Compound  Case  Theory  Result
gaseous GaBr3(NCMe)  name: (acetonitrile)tribromogallium  ωB97M-V//ωB97X-D3(BJ)  Br 4p weight in the excess-electron MO of the fragmented anion 39 %; Ga 4s weight in the excess-electron MO of the fragmented anion 34 %; Ga 4p weight in the excess-electron MO of the fragmented anion 21 %; fraction of the fragmented anion's excess-electron orbital lying outside the occupied free-atom shells 6 %; excess-electron orbital RMS radius, dissociated anion 2.2 Å
gaseous NFBr  name: bromofluoronitrogen  ωB97M-V//ωB97X-D3(BJ)  Br 4p weight in the excess-electron MO of the fragmented anion 97 %; excess-electron orbital RMS radius, dissociated anion 1.4 Å